Within HSE, the Al_Si–Li_i pair in α-quartz SiO2 (charge -1, spin 1/2, about C1 symmetry, nucleus: Si with 4 O at 1.63 to 1.70 Å and 1 Li at 2.62 Å, 2.65 Å from the atom with the most spin) (remark: this charge is never the stable one) is found to have a Voronoi spin population of the atom of 0.188 electrons, a s contribution to the site's PAW-sphere spin magnetisation of 0.011 electrons, an integrated p spin density inside the atomic PAW sphere of 0.028 electrons and a d-orbital spin population in the atom's PAW sphere of 0.020 electrons.